Q: What does DFT (LDA) give for HfInTe2 (space group No. 166) (fixed HfInSe2 cell)?
A: The DOS near EF (about ±0.2 eV) is 0.472 states/eV per atom and the mean carrier speed at the Fermi energy is 6.800 10⁵ m/s.

Q: What does hybrid DFT (HSE06) give for Au2As (space group No. 225)?
A: The DOS near EF (about ±0.2 eV) is 0.307 states/eV per atom and the mean carrier speed at the Fermi energy is 8.876 10⁵ m/s.

Task: estimate the rMS-RPBEl result for AlSb (space group P63/mmc) (-2% biaxial strain in the (0001) plane).
Answer: DOS near EF (about ±0.2 eV) 0.370 states/eV per atom, mean carrier speed at the Fermi energy 7.752 10⁵ m/s and ⟨σ∥⟩ (tension positive) -1.288 GPa

Task: estimate the DFT (r2SCAN) result for LaYSiSe (space group No. 160) (fixed LaYGeSe cell).
Answer: DOS near EF (about ±0.2 eV) 0.201 states/eV per atom, mean carrier speed at the Fermi energy 3.672 10⁵ m/s, unscreened plasma energy averaged over polarisation directions 1.564 eV, ħω_p,ab 1.633 eV, Drude ħω_p (c-axis component) 1.415 eV and ⟨ρλ⟩ (orientational average) 89.59 10⁻¹⁶ Ω m²

Task: estimate the r2SCAN+rVV10 result for ScZnIn (space group No. 216).
Answer: DOS near EF (about ±0.2 eV) 0.203 states/eV per atom and mean carrier speed at the Fermi energy 3.966 10⁵ m/s

Q: What does DFT (LDA) give for Zr4SnC2Sb (space group P-6m2)?
A: The DOS near EF (about ±0.2 eV) is 0.492 states/eV per atom.

Q: What does MS0 give for CaYPt2 (space group P4/mmm) (+0.75% uniaxial strain along [001])?
A: The DOS near EF (about ±0.2 eV) is 0.423 states/eV per atom, the E_strained − E_unstrained is 0.407 meV/atom and the stress along the uniaxial loading direction (positive for tension) is 0.624 GPa.

Task: estimate the hybrid DFT (HSE06) result for TaVRu2 (space group No. 123).
Answer: DOS near EF (about ±0.2 eV) 1.088 states/eV per atom and mean carrier speed at the Fermi energy 4.149 10⁵ m/s

Task: estimate the DFT (LDA) result for Sc3GeTe2 (space group No. 164).
Answer: DOS near EF (about ±0.2 eV) 0.455 states/eV per atom

Q: What does hybrid DFT (HSE06) give for Sc3C2 (space group No. 164)?
A: The DOS near EF (about ±0.2 eV) is 0.217 states/eV per atom.

Q: What does DFT (PBEsol) give for WTi4C5 (space group I4/m)?
A: The DOS near EF (about ±0.2 eV) is 0.275 states/eV per atom, the isotropic shear modulus μ (Hill approximation) is 222.2 GPa, the Hill Young's modulus EH is 533.8 GPa, the elastic tensor component C11 is 619.7 GPa, the elastic tensor component C12 is 145.4 GPa and the elastic tensor component C13 is 119.5 GPa.

Q: What does r2SCAN+rVV10 give for TiNiPd2 (space group No. 123) (under 3 GPa)?
A: The DOS near EF (about ±0.2 eV) is 0.411 states/eV per atom and the mean carrier speed at the Fermi energy is 2.385 10⁵ m/s.

Q: What does DFT (PBEsol) give for ZrNi2P2 (space group No. 139) ((100) plane strained biaxially by +0.5%)?
A: The DOS near EF (about ±0.2 eV) is 0.393 states/eV per atom, the E_strained − E_unstrained is 0.745 meV/atom and the ⟨σ∥⟩ (tension positive) is 1.699 GPa.

Task: estimate the DFT (LDA) result for B4NP2Sb (space group No. 156).
Answer: DOS near EF (about ±0.2 eV) 0.117 states/eV per atom

Task: estimate the DFT (r2SCAN) result for In4NPAs2 (space group P3m1) (+3% biaxial strain in the (10-10) plane).
Answer: DOS near EF (about ±0.2 eV) 0.092 states/eV per atom, E_strained − E_unstrained 15.75 meV/atom and ⟨σ∥⟩ (tension positive) 3.393 GPa

Task: estimate the HSE03 result for Al4NAs3 (space group Pmm2).
Answer: DOS near EF (about ±0.2 eV) 0.018 states/eV per atom

Q: What does LAK give for Heusler HfRh2Al?
A: The DOS near EF (about ±0.2 eV) is 0.759 states/eV per atom and the mean carrier speed at the Fermi energy is 3.511 10⁵ m/s.

Task: estimate the DFT (LDA) result for PdAuAgSn (space group No. 119).
Answer: DOS near EF (about ±0.2 eV) 0.366 states/eV per atom and mean carrier speed at the Fermi energy 9.401 10⁵ m/s

Q: What does DFT (r2SCAN) give for Hg5SSe4 (space group No. 139)?
A: The DOS near EF (about ±0.2 eV) is 0.465 states/eV per atom.

Task: estimate the hybrid DFT (HSE06) result for Ca2IrRhN2 (space group No. 47) (fixed Sr2IrRhN2 cell).
Answer: DOS near EF (about ±0.2 eV) 0.258 states/eV per atom

Task: estimate the DFT (r2SCAN) result for D022 titanium trialuminide.
Answer: DOS near EF (about ±0.2 eV) 0.406 states/eV per atom, mean carrier speed at the Fermi energy 5.007 10⁵ m/s, unscreened plasma energy averaged over polarisation directions 4.419 eV, ħω_p,ab 4.552 eV, Drude ħω_p (c-axis component) 4.139 eV and ⟨ρλ⟩ (orientational average) 14.29 10⁻¹⁶ Ω m²

Task: estimate the hybrid DFT (HSE06) result for Pd4Au4Ge (space group No. 139).
Answer: DOS near EF (about ±0.2 eV) 0.288 states/eV per atom

Q: What does rVV10 give for TiTaCu (space group P4/nmm)?
A: The DOS near EF (about ±0.2 eV) is 0.977 states/eV per atom.

Task: estimate the r2SCAN-L result for HfTaGe (space group No. 46).
Answer: DOS near EF (about ±0.2 eV) 0.484 states/eV per atom